Computed values

[DFT-r2SCAN] monoclinic bismuth indium gallium sulfide BiIn2GaS6 (No. 11), (010) surface plane, d_slab = 7.6 Å: CBM depth below vacuum = 4.20 eV
[DFT-PBEsol] cubic ZrNH (No. 216), (110) surface plane, d_slab = 5.3 Å: CBM depth below vacuum = 3.43 eV